Calculated properties

monoclinic SnGeSSe3 (P21/m), 2D sheet, 2L
functional: r²SCAN+D3(BJ)-ATM
ionization energy: 6.13 eV

Pt7Cu2 (P-31m)
functional: HSE
energy of formation: -0.14 eV/atom

CsHSe (P-1), neutral H interstitial, 36-atom cell
functional: r²SCAN0
calculated gap between filled and empty levels: 2.813 eV
net spin moment of the cell: 1 μB
largest spin moment on one atom: 0.433 μB

Ir3Co5Ni2 (P3m1)
functional: r²SCAN
remark: doubtful: it includes the strain energy of another functional's geometry
energy of formation: 0.08 eV/atom

permingeatite (Cu3SbSe4), tellurium incorporated on the copper sublattice (site 2 of 2), substituted fraction x = 1/12
functional: N12
density of states within about 0.4 eV of the Fermi level: 0.481 states/eV per atom

tetragonal HfGaAl (001) surface (P4/nmm), film thickness 14.0 Å
functional: optB88-vdW
work function: 4.31 eV

tetragonal TlCuSe (P4/nmm), neutral thallium monovacancy, 24-atom supercell, referenced to the pure elements
functional: MACE-MPA-0 (machine-learned potential)
remark: doubtful: it includes the strain energy of another functional's geometry
defect formation energy: 0.20 eV

SrAgBi (F-43m), (110) surface, 7.5 Å film
functional: TM
remark: doubtful: it includes the strain energy of another functional's geometry
surface energy: 0.69 J/m2

monoclinic Y8FeGa2 (110) surface (C2/m), film thickness 4.8 Å
functional: HSE
density of states within about 0.2 eV of the Fermi level: 0.686 states/eV per atom

MgAuZn2 (I4/mmm)
functional: GGA-PBEsol
remark: without LO-TO splitting
top optical phonon: 267 cm-1

La2PdO2 (I4/mmm)
functional: GGA-PBEsol
lowest optical phonon at the zone centre (negative if imaginary): 47.16 cm⁻¹

tetragonal Mo5Pt4 (110) surface (I4/mmm), film thickness 11.8 Å
functional: HISS
remark: doubtful: it includes the strain energy of another functional's geometry
surface energy: 2.33 J/m2